Computed values

Task: estimate the DFT-r2SCAN result for VCrMnAl (space group F-43m).
Answer: magnetisation 0.67 T and spin polarisation at Fermi level -64 %